Calculated properties

| compound | symmetry | method | remark | magnetization M [Bohr magnetons per atom] |
|---|---|---|---|---|
| MgNH | P3m1 | r2SCAN meta-GGA | - | 0.00 |
| WTaNaB₆ | No. 166 | r2SCAN meta-GGA | - | 0.00 |
| CuK₃I₄ | No. 217 | r2SCAN+rVV10 | - | 0.00 |
| AlIn₂ZnLa | No. 107 | r2SCAN meta-GGA | - | 0.00 |
| PtNdAsO | No. 59 | r2SCAN+rVV10 | 4f moments left out | 0.00 |
| BeK₂Te₂ | No. 72 | r2SCAN+rVV10 | - | 0.00 |
| InCd₂YS₄ | No. 164 | HSE06 hybrid DFT | - | 0.00 |
| Ta₃CsTe₃ | No. 71 | r2SCAN+rVV10 | - | 0.00 |